Simulation summary

HSE06 run on Zn2Cd4MgTe7 (Imm2, No. 44), substitutional mercury on the zinc site (site 1 of 2), on 1 of 4 sublattice sites finished: energy of substitution = 0.62 eV
HSE06 run on ZnN6 (C2), Bi substituting for Zn, 1 in 6 finished: energy of substitution = 2.76 eV
PBEsol run on Zn4Pt4La3 (C2/m, No. 12), substitutional cadmium on the zinc site, on 1 of 12 sublattice sites finished: energy of substitution = 0.36 eV
LDA run on 3C-SiC (F-43m, No. 216), substitutional gold on the silicon site, on 1 of 27 sublattice sites (remark: doubtful: it includes the strain energy of another functional's geometry) finished: energy of substitution = 5.91 eV
PBEsol run on B-Nb2O5 (C2/c), Al substituting for Nb, 1 in 8 finished: energy of substitution = 4.62 eV
optPBE-vdW run on ordered WSe0.5Te1.5, substitutional antimony on the tellurium site (site 1 of 3) in a sheet, on 1 of 18 sublattice sites (remark: doubtful: it includes the strain energy of another functional's geometry) finished: energy of substitution = 1.27 eV
PBEsol run on L12 Cu3Au (Pm-3m, No. 221), substitutional antimony on the gold site, on 1 of 8 sublattice sites (remark: doubtful) finished: energy of substitution = 0.63 eV
PBEsol run on TaNbCAs (P-6m2), Si substituting for As (next to 6 Nb), 1 in 8 finished: energy of substitution = 0.38 eV
r2SCAN+SOC run on Ru2CaP2 (I4/mmm, No. 139), substitutional magnesium on the calcium site, on 1 of 5 sublattice sites finished: energy of substitution = 1.64 eV
MACE-MPA-0 (machine-learned potential) run on Pd5Fe2 (P-1, No. 2), substitutional aluminum on the iron site, on 1 of 8 sublattice sites finished: energy of substitution = -1.95 eV
vdW-DF3-opt2 run on HfZr2TaSe8 (P2/m), S substituting for Se (site 3 of 4), 1 in 16 finished: energy of substitution = -0.50 eV
MACE-MPA-0 (machine-learned potential) run on HgCd3S3Se (Cm, No. 8), substitutional indium on the mercury site, on 1 of 4 sublattice sites finished: energy of substitution = -0.70 eV
r2SCAN+D3(BJ) run on PdSe6Br2 (P-1, No. 2), substitutional chlorine on the bromine site, on 1 of 6 sublattice sites finished: energy of substitution = -0.13 eV
r2SCAN run on ordered BaGa0.5Al0.5 (R3m, No. 160), substitutional copper on the gallium site, on 1 of 7 sublattice sites finished: energy of substitution = 1.26 eV
MACE-MPA-0 (machine-learned potential) run on CrMo7N8 (P3m1, No. 156), substitutional indium on the molybdenum site (site 3 of 3), on 1 of 14 sublattice sites (remark: doubtful) finished: energy of substitution = 4.36 eV
optPBE-vdW run on α-WO3 (P4/ncc, No. 130), substitutional tellurium on the tungsten site, on 1 of 8 sublattice sites finished: energy of substitution = 6.33 eV
r2SCAN+D3(BJ) run on ordered HfS1.75Te0.25 (Pm, No. 6), substitutional bismuth on the tellurium site, on 1 of 4 sublattice sites finished: energy of substitution = 1.79 eV
MACE-MPA-0 (machine-learned potential) run on SrCaPb2Te4 (P2/m), Sn substituting for Pb (site 1 of 2), 1 in 8 finished: energy of substitution = 0.39 eV
MACE-MPA-0 (machine-learned potential) run on InS, Ga substituting for In in a sheet, 1 in 18 finished: energy of substitution = -0.13 eV
r2SCAN+SOC run on AuPtCa2 (Fm-3m, No. 225), substitutional sodium on the calcium site, on 1 of 16 sublattice sites (remark: doubtful: it includes the strain energy of another functional's geometry) finished: energy of substitution = 1.18 eV
HSE06 run on 2H-ZnSe, substitutional germanium on the zinc site, on 1 of 18 sublattice sites finished: energy of substitution = 2.37 eV
r2SCAN+D3(BJ) run on AlAg3Au12 (P4/mmm, No. 123), substitutional indium on the gold site (site 2 of 5), on 1 of 24 sublattice sites (remark: doubtful) finished: energy of substitution = 0.13 eV
PBEsol run on Ti3Ta3Ge4 (C2), Si substituting for Ge (site 2 of 3), 1 in 12 finished: energy of substitution = -0.48 eV
MS1 run on Sn3Ti5 (P63/mcm, No. 193), substitutional gold on the tin site, on 1 of 12 sublattice sites (remark: doubtful: it includes the strain energy of another functional's geometry) finished: energy of substitution = 0.08 eV